First-principles data

formula, case, method, remark, initial-state ΔBE(O 1s) vs. the O mean in the defect-free film [eV], "initial-state contribution to the O 1s binding energy shift, referenced to the same atom with no defect present [eV]"
amorphous InGaZnO4 of low density (5.53 g/cm³), "O atom (bonded to 3 Ga; 2.82 Å from the defect) at an O vacancy holding one H (charge -1; as H on metal; the missing O was bonded to 3 In and 1 Ga; nearest metals Ga at 1.9 Å, In at 2.6 Å, In at 2.7 Å, In at 3.1 Å and Ga at 3.2 Å)", r2SCAN, "not checked against measurements; a learned potential made the glass; metals trap two of the electrons, and in HSE06 such forms are almost never as stable as charge +1; includes a lasting rearrangement of the glass; without the cell's charged background, about 0.2 eV higher per unit of positive charge; with the core hole its sign may differ", 0.22, 0.07